Calculated properties

Calculations on Sn$_5$PoTe$_4$ (R3m, #160) with r2SCAN+rVV10 yield a D$_{calc}$ of 6.74 g/cm3, an energy relative to the most stable decomposition products of 0 meV per atom and a crystal binding energy relative to isolated atoms of 3.23 eV atom⁻¹.
Calculations on ordered NaCd$_{0.5}$Zn$_{0.5}$P (Pmma, #51) (temperature: 300) with Boltzmann equation in PET-MAD, on a structure that the potential relaxed and DFT didn't yield a mean LTC at 300 K (phonon Boltzmann equation, machine-learned force field) of 1.00 W/mK, a largest eigenvalue of the κ$_l$ tensor at 300 K (MLIP + BTE) of 1.33 W/mK, a lowest directional lattice thermal conductivity at 300 K from the Boltzmann transport equation with a machine-learning interatomic potential of 0.54 W/mK, a MLIP-based Boltzmann-transport lattice thermal conductivity anisotropy (highest/lowest direction) at 300 K of 2.47, an isotopically pure mean κ$_L$ at 300 K (MLIP, BTE) of 1.01 W/mK and a MLIP-predicted mean relative line width of the phonon modes at 300 K from the Peierls-Boltzmann equation of 7.75 %.
With r2SCAN, we obtain for RuIr$_2$O$_6$ (P4$_2$/mnm, #136) an E$_f$ of -1.0 eV atom⁻¹.
Calculations on Sc$_3$AsSeS (P3m1, #156) with r2SCAN+rVV10 yield a spectral bandwidth of optical hyperbolicity of 0.00 eV, a C* value in CIELAB colour space of 10, a CIE 1976 lightness (L*) of 55, a red–green coordinate a* of -6, a color coordinate b* of -9 and a lowest of the three principal plasma energies of 3.42 eV.
With HSE06, we obtain for stannous selenide (P-3m1, #164) an E$_f$ of -0.4 eV atom⁻¹. Measurements on SnSe (Pnma) find a formation enthalpy of -88.7 kJ/mol (298.15 K).
Calculations on the (102) face of SrPt$_2$Ge$_2$ (I4/mmm, #139) with r2SCAN yield a work function Φ of 3.5 eV.
With HSE06, we obtain for titanium(IV) oxide (C2/m, #12) a computed band gap of 4.5 eV. In the lab, TiO2 (phase not stated) shows a band gap of 3.1 eV (298 K).
With r2SCAN, we obtain for Ti2SnO6 (C2/c) a bulk modulus K of 204 GPa.